DFT results

Ti3Te2 (space group I4/mmm), sheet, 2 layers / vdW-DF2 / cleavage energy: 0.31 J/m²